Simulation summary

We ran PBE on B1 magnesium selenide and found that its highest zone-center phonon frequency of the computed cell is 206.4 cm⁻¹. When cubic scandium aluminum nitride (ScAl$_{3}$N$_{4}$) (Pm-3m) is calculated with MACE-MPA-0 (machine-learned potential), the highest zone-center phonon frequency of the computed cell is 617.8 cm⁻¹ and the enthalpy of mixing ΔH$_{mix}$ from the Fm-3m end members ScN and AlN is 188.0 meV atom⁻¹. We ran PET-OMat-S (machine-learned potential) on B1 aluminium nitride and found that its highest zone-center phonon frequency of the computed cell is 690.1 cm⁻¹. We ran rigid-ion Morse (force field) on tetragonal zirconium tin oxide (ZrSn$_{3}$O$_{8}$) (I-42m) and found that its highest zone-center phonon frequency of the computed cell is 845.5 cm⁻¹. We ran PET-MAD-S 1.6+D3(BJ) (machine-learned potential) on gamma-copper monobromide (F-43m) and found that its highest zone-center phonon frequency of the computed cell is 179.5 cm⁻¹. When BaSrZr2O6 (I-42m) is calculated with MACE-MPA-0+D3(BJ) (machine-learned potential), the highest zone-center phonon frequency of the computed cell is 762.6 cm⁻¹. We ran SevenNet-0 (machine-learned potential) on trigonal Br$_{2}$Cu$_{6}$FI$_{3}$ (P31m) and found that its highest zone-center phonon frequency of the computed cell is 334.3 cm⁻¹. We ran PBE on a two-dimensional (2D) nanosheet of Bi$_{2}$SSb$_{2}$SeTe$_{4}$ and found that its highest zone-center phonon frequency of the computed cell is 228.7 cm⁻¹ and its mixing energy relative to isostructural Bi$_{2}$Sb$_{2}$SeTe$_{5}$ and Bi$_{2}$Sb$_{2}$SeS$_{5}$ sheets is 12.64 meV atom⁻¹. When tetragonal C$_{2}$SiSn (P-4m2) is calculated with r2SCAN, the highest zone-center phonon frequency of the computed cell is 729.9 cm⁻¹ and the enthalpy of mixing ΔH$_{mix}$ from the F-43m end members SnC and SiC is 116.3 meV atom⁻¹. We ran MACE-MPA-0 (machine-learned potential) on monoclinic AlGaInO$_{6}$Sc (Cm) and found that its highest zone-center phonon frequency of the computed cell is 703.8 cm⁻¹. When rhombohedral MgO$_{8}$SiSnZn$_{3}$ (R3m) is calculated with r²SCAN+D3(BJ)-ATM, the highest zone-center phonon frequency of the computed cell is 790.7 cm⁻¹ and the enthalpy of mixing ΔH$_{mix}$ from the F-43m end members Mg$_{4}$SnSiO$_{8}$ and Zn$_{4}$SnSiO$_{8}$ is -2.202 meV atom⁻¹. We ran PBE on tetragonal BrCl$_{5}$Rb$_{2}$Sn (I4mm) and found that its highest zone-center phonon frequency of the computed cell is 282.9 cm⁻¹ and its enthalpy of mixing ΔH$_{mix}$ from the Fm-3m end members Rb$_{2}$SnCl$_{6}$ and Rb$_{2}$SnBr$_{6}$ is 2.283 meV atom⁻¹. We ran PBE on hexagonal ClCs$_{6}$IO$_{2}$ (P-6m2) and found that its highest zone-center phonon frequency of the computed cell is 304.6 cm⁻¹. We ran SevenNet-0 (machine-learned potential) on orthorhombic O$_{6}$PbSnTiZr (Pmm2) and found that its highest zone-center phonon frequency of the computed cell is 762.0 cm⁻¹. We ran MACE-MPA-0 (machine-learned potential) on W2TeMoO12 (Pmmm) and found that its highest zone-center phonon frequency of the computed cell is 975.0 cm⁻¹. We ran MACE-MPA-0 (machine-learned potential) on rhombohedral yttrium scandium aluminum oxide (YScAl$_{2}$O$_{6}$) (R32) and found that its highest zone-center phonon frequency of the computed cell is 748.9 cm⁻¹.